We ran r2SCAN+rVV10 on I-42d CdSiAs2(110) on F-43m CuBr(110) and found that its W$_{sep}$ is 0.76 J/m², its closest atomic contact across the interface is 2.28 Å and its interfacial dipole step Δ$_{dip}$ is -0.20 eV. We ran r2SCAN+rVV10 on Pm-3m PrMg(110) on Fd-3m MgAl2O4(110) and found that its minimum distance across the interface d$_{min}$ is 1.97 Å and its interface dipole (ID) is 0.22 eV.